[SOGGA] La8RuIrPt2 in P2/m, neutral Ru interstitial, 24-atom cell, from the pure elements (remark: doubtful: it includes the strain energy of another functional's geometry): defect formation enthalpy ΔHf = -0.10 eV
[DFT (PBEsol)] Y5Ge3C in P63/mcm, Zn substituting for Ge, 1 in 12: energy of substitution = 1.28 eV
[r2SCAN+D3(BJ)] ZrSHCl in R3m: average electron effective mass = 1.02 m_e
[DFT (r2SCAN)] Ce2Ru2Al(110) surface in Cmce, 10.1 Å film (remark: doubtful: the cells may differ in a second way, such as a distortion that only some of them made, so their differences needn't come from the stated change): electronic density of states near the Fermi level (within about 0.2 eV) = 1.242 states/eV per atom
[r2SCAN+D4] Cd4HgZnTe6 in R3, Bi substituting for Te (next to 4 Cd), 1 in 12 (remark: doubtful: the moment doesn't fit the electron count, so bands are partly filled on this k-mesh): net μ_spin per cell = 0.550 μ_B, highest spin magnetic moment among all atomic sites = 0.135 μ_B
[N12] Nb15In in Pm-3m, neutral O in an interstitial position (O_i), 32-atom cell: electronic density of states near the Fermi level (within about 0.4 eV) = 1.052 states/eV per atom
[DFT (r2SCAN)] NbCuSn in Pnma: heat of formation = -0.05 eV atom⁻¹
[BLYP] MgNi2Al(110) surface in Fm-3m, 6.2 Å film: electronic density of states near the Fermi level (within about 0.2 eV) = 0.571 states/eV per atom
[optPBE-vdW] Ag7Cu3 in P4mm, (110) surface, 8.0 Å film: work function φ = 4.54 eV
[DFT (LDA)] Ta2WMn(110) surface in Fm-3m, 4.4 Å film: work function φ = 4.35 eV
[MACE-MPA-0 (machine-learned potential)] Sc2CoSi2(100) surface in P4/mbm, 6.1 Å film: specific surface energy = 1.62 J/m²
[HISS+SOC] ordered Sn0.25Ge0.75Se0.75Te0.25(11-20) surface in R3m, 8.1 Å film: electron affinity (EA) = 3.98 eV
[DFT (LDA)] LaRhSb2(101) surface in P4/nmm, 12.0 Å film: work function φ = 4.31 eV
[r2SCAN+SOC] IrIn3 in Cmcm, neutral vacant In site (Va_In) (3-fold site), 24-atom cell, In-rich: defect formation enthalpy ΔHf = 1.48 eV
[hybrid DFT (HSE06)] SnSb2Te4 in R-3m, Pd substituting for Sb, 1 in 8 (remark: doubtful: it includes the strain energy of another functional's geometry): energy of substitution = 0.38 eV
[GAM] Ru2Al3 in I4/mmm, substitutional Pd impurity at the Ru site (Pd_Ru), 1 in 18: electronic density of states near the Fermi level (within about 0.4 eV) = 0.327 states/eV per atom
[DFT (PBEsol)] V2W, (10-10)-cut slab, about 11 Å thick ({211} on the underlying cubic axes), with Cr for the outermost V: electronic density of states near the Fermi level (within about 0.2 eV) = 0.994 states/eV per atom
[r2SCAN+rVV10] FeRh5Ga4 in P4/mmm, (101) surface, 11.7 Å film (remark: doubtful: it includes the strain energy of another functional's geometry): specific surface energy = 2.51 J/m²
[AM05] ordered In0.25Ga0.75P0.25As0.75(11-20) surface in R3m, 4.0 Å film: IP = 5.23 eV
[r2SCAN+SOC] Ir3RhSi4 in Pm, In substituting for Si (site 3 of 4), 1 in 16: electronic density of states near the Fermi level (within about 0.4 eV) = 0.358 states/eV per atom
[AM05] ZrNi3Zn2(10-10) surface in P-3m1, 7.2 Å film: electronic density of states near the Fermi level (within about 0.2 eV) = 0.589 states/eV per atom
[PBEsol+DMFT] Pt2NiAg in R-3m: calculated bandgap energy = 0.00 eV
[DFT (PBEsol)] ordered SrNi2Ge0.5Si0.5 in P-3m1, neutral vacant Ni site (Va_Ni) (next to 3 Ge and 3 Ni), 32-atom cell: electronic density of states near the Fermi level (within about 0.4 eV) = 0.601 states/eV per atom
[vdW-DF2] 5H-CaAlSi in P-6m2, Cd substituting for Ca (site 3 of 3), 1 in 15: electronic density of states near the Fermi level (within about 0.4 eV) = 0.313 states/eV per atom
[r2SCAN-L] MgVO3 in Cmcm, substitutional Ir impurity at the vanadium site (Ir_V), 1 in 6: net μ_spin per cell = 4 μ_B, highest spin magnetic moment among all atomic sites = 0.983 μ_B
[DFT (r2SCAN)] TaPt2Al5 in Fmmm: volume = 15.3 Å³ per atom
[HISS] ordered Cs0.75K0.25HfTe2 in R3m: calculated bandgap energy = 0.00 eV
[DFT (LDA)] HfTiS2Se2 in P2/m, Al substituting for Ti, 1 in 4 (remark: doubtful: it includes the strain energy of another functional's geometry): energy of substitution = 1.78 eV
[DFT (PBEsol)] Hf3Fe2Ni in P4/mmm, Pt substituting for Ni, 1 in 4 (remark: doubtful: the average over energy may be far from the value at the Fermi level itself, and can even change the other way): electronic density of states near the Fermi level (within about 0.4 eV) = 0.804 states/eV per atom
[DFT (PBEsol)] K2CuIrH6(11-20) surface in P-3m1, 5.6 Å film: specific surface energy = 0.31 J/m²
[DFT (PBEsol)] LaAg8Te6(10-11) surface in R-3, 12.6 Å film: work function φ = 5.18 eV
[rVV10] Sb2SeTe2 in P2/m (remark: doubtful: it includes the strain energy of another functional's geometry): heat of formation = -0.13 eV atom⁻¹